- amorphous SiO₂ with a surface OH density of 4.1 nm⁻², reaction (O)2Si(SiCl3)Cl* + H2O → (O)2Si(SiCl3)(OH)* + HCl (co-reactant's ligand exchange; following O-H* + Si2Cl6 → O-Si(SiCl3)Cl2* + HCl and then O-H* + O-Si(SiCl3)Cl2* → (O)2Si(SiCl3)Cl* + HCl; the grafted Si is bonded to two O of the surface; SiCl3 = trichlorosilyl), simulation cell of area 1.45 nm²: HSE06-D3(BJ)//r²SCAN+rVV10 with a ωB97M-V cluster correction (remark: r2SCAN+rVV10 missed its lab check on barriers; a higher saddle may lie on the way; one patch of a glass that a learned potential made) reaction barrier with respect to the adsorbed initial state 0.81 eV, ETS relative to the separated reactants 0.30 eV, transition-state energy relative to the adsorbed products 0.75 eV